Simulation summary

r²SCAN on HSE06 geometries run on ordered Hf0.5Zr0.5O2 (Pc), La atom occupying a Hf lattice site adjacent to a W atom occupying a Hf lattice site, polar orthorhombic phase, Hf and Zr in alternate (001) planes, charge -1, spin 1, about C1 symmetry, nucleus: W with 7 O at 2.02 to 2.19 Å, part of the defect and with the most spin (remark: transition-metal guests' couplings missed their lab check; the orbital term is left out, and may be large; the isotropic part lacks core polarization; in a test radical the isotropic part was over 25% off the all-electron value) finished: b(¹⁸³W) (hyperfine tensor with A∥ = a + 2b) = 6.89 MHz
PBEsol on HSE06 geometries run on baddeleyite-type hafnium(IV) oxide, Al atom occupying a Hf lattice site adjacent to a W atom occupying a Hf lattice site, charge 0, spin 1/2, about C1 symmetry, nucleus: W with 7 O at 1.93 to 2.20 Å, part of the defect and with the most spin (remark: transition-metal guests' couplings missed their lab check; the orbital term is left out, and may be large; the isotropic part lacks core polarization) finished: b(¹⁸³W) (hyperfine tensor with A∥ = a + 2b) = 34.7 MHz
r²SCAN on HSE06 geometries run on zinc-blende GaAs (F-43m), interstitial W, charge +2, spin 1, about C3v symmetry, nucleus: W with 4 Ga at 2.56 to 2.69 Å and 6 As at 2.78 to 2.85 Å, part of the defect and with the most spin (remark: transition-metal guests' couplings missed their lab check; the orbital term is left out, and may be large; the isotropic part lacks core polarization; in a test radical the isotropic part was over 25% off the all-electron value) finished: b(¹⁸³W) (hyperfine tensor with A∥ = a + 2b) = -7.43 MHz